First-principles data

compound & space group & functional & real part of the dielectric function at 633 nm & imaginary permittivity ε″ at 633 nm \\
\hline
HfCo4Cu intermetallic & F-43m & DFT (r2SCAN) & -7.5 & 19 \\
LaPdSi2 & Cmcm & DFT (r2SCAN) & -1.0 & 16 \\